Crystal & System & Theory & Remark & Relative energy with respect to the bulk rutile phase (P42/mnm) [meV per cation] & ΔE$_{bulk}$ of the parent crystal vs. rutile (P42/mnm) [meV per cation] \\
\hline
I41/amd TiO$_{2}$ (anatase) as a freestanding (101) slab 4 cation layers thick & no adsorbates & LDA on r2SCAN+rVV10 geometries & not checked against measurements; these methods wrongly put other TiO2 phases below rutile & 200.2 & -35.8 \\